Simulation summary

Within SevenNet-0 (machine-learned potential), rhombohedral yttrium(III) oxide (R$\bar{3}$c) is found to have an energy relative to the Ia$\bar{3}$ phase of 49.71 meV per atom.